Calculated properties

Calculations on Sr3CaPb12 (space group Im-3m) with PET-OMAD-S (machine-learned potential) yield an elastic Debye temperature of 136.5 K.
Calculations on Na6Li2HfO6 (space group P1) with SevenNet-0 (machine-learned potential) yield an elastic Debye temperature of 427.8 K.
With MACE-MPA-0 (machine-learned potential), we obtain for Ta3Nb4VC8 (space group Cm) an elastic Debye temperature of 429.3 K.
Calculations on Sn2TeSe (space group P4/mmm) with GGA-PBE (remark: doubtful) yield an elastic Debye temperature of 225.4 K.